DFT results

WC predicts that B3 beryllium selenide (-3% biaxial strain in the (111) plane) has a hole effective mass (harmonic mean over directions) of 0.346 m₀, an energy relative to the unstrained structure of 19.32 meV per atom and an average in-plane normal stress (+ tensile, − compressive) of -6.391 GPa.

vdW-DF3-opt1 predicts that AlSnO3 [P-31m] has a hole effective mass (harmonic mean over directions) of 0.495 m₀.

HLE17 gives BeTe [F-43m] a hole effective mass (harmonic mean over directions) of 0.344 m₀.

HLE16 gives AlCrF6 [R-3] a hole effective mass (harmonic mean over directions) of 5.340 m₀, a maximum atom-resolved spin moment of 3.120 μ_B, a MAE (positive for easy axis) of -0.001 meV per atom, a MCA energy density (+ easy axis, − easy plane) of -0.016 MJ/m³ and an element-resolved orbital moment for the most magnetic element of -0.039 μ_B.

DFT (LDA) predicts that zincblende aluminium nitride (at 3 GPa) (remark: doubtful) has a hole effective mass (harmonic mean over directions) of 0.697 m₀.

DFT-r2SCAN gives bismuth sulphide [Pccn] (+0.8% biaxial strain in the (001) plane) (remark: doubtful) a hole effective mass (harmonic mean over directions) of 0.563 m₀.

DFT-r2SCAN predicts that Cd3HgTe4 [Pmm2] has a hole effective mass (harmonic mean over directions) of 0.144 m₀.

DFT-PBEsol predicts that Ca3GeO5 [P-43m] has a hole effective mass (harmonic mean over directions) of 2.020 m₀.

DFT-PBEsol gives AlO6TaTi [P4_2nm] a hole effective mass (harmonic mean over directions) of 1.914 m₀.

DFT-r2SCAN gives zinc monoselenide [R3m] (+1% biaxial strain in the (0001) plane) a hole effective mass (harmonic mean over directions) of 0.327 m₀, an energy relative to the unstrained structure of 1.750 meV per atom and an average in-plane normal stress (+ tensile, − compressive) of 1.301 GPa. Experimentally, unstrained ZnSe (zincblende, F-43m) has a hole mass of 0.6 m_e.

r2SCAN+D4 predicts that C8H10N14O4 [P-1] (-2% biaxial strain in the (001) plane) has a hole effective mass (harmonic mean over directions) of 1.663 m₀.

r2SCAN+rVV10 predicts that PoSe2 [R-3m] has a hole effective mass (harmonic mean over directions) of 0.471 m₀, a modulus of rigidity (Hill average) of 16.10 GPa, a VRH Young's modulus of 40.78 GPa, a single-crystal elastic constant C11 of 77.99 GPa and a single-crystal elastic constant C12 of 23.05 GPa.

AM05 predicts that Ag2Mo2O8Pb [R-3m] has a hole effective mass (harmonic mean over directions) of 0.813 m₀.

r2SCAN+D3(BJ) predicts that arsenic monoselenide [P2_1/c] (+1% uniaxial strain along [010]) has a hole effective mass (harmonic mean over directions) of 0.822 m₀.

DFT (LDA) gives CH7Al3O [P-1] a hole effective mass (harmonic mean over directions) of 1.090 m₀.

DFT-PBEsol gives Cl6HgKTl [P312] (remark: doubtful) a hole effective mass (harmonic mean over directions) of 3.097 m₀.